First-principles data

We ran CCSD(T)//ωB97X-D3(BJ) on the gas-phase dissociative electron attachment e⁻ + GaEtCl2 → GaEtCl + Cl⁻ (remark: not checked against measurements) and found that its 0 K thermochemical threshold energy is 0.87 eV.
We ran ωB97M-V//ωB97X-D3(BJ) on the gas-phase dissociative electron attachment e⁻ + SF2 → SF + F⁻ (remark: not checked against measurements) and found that its 0 K thermochemical threshold energy is 0.55 eV.
We ran r²SCAN-D4//ωB97X-D3(BJ) on the gas-phase dissociative ionization e⁻ + ScFCl2 → ScFCl⁺ + Cl + 2 e⁻ (remark: not checked against measurements) and found that its 0 K thermochemical threshold energy is 12.22 eV.
When the gas-phase dissociative ionization e⁻ + Si(nPr)F2 → Si(nPr)F⁺ + F + 2 e⁻ is calculated with PBE0-D3(BJ)//ωB97X-D3(BJ) (remark: not checked against measurements), the 0 K thermochemical threshold energy is 13.29 eV.